Simulation summary

According to r2SCAN+rVV10 on r2SCAN geometries, the recoil ejection of HfCl from the surface of initially bare monoclinic HfO2(-111), then modified (O replaced by 2 Cl: 0.8 per nm²) (kick along the outward normal to the group HfCl as a whole with ligands that it shared with its neighbours, which has 5 Hf-O, 1 Hf-Cl and 1 Cl-Hf bonds to the surface and whose Hf lies 1.77 Å below the highest atom, 1.31 nm² cell at 0 K) (remark: not checked against measurements) has a frozen-geometry removal energy E_rem of neutral HfCl of 21.90 eV.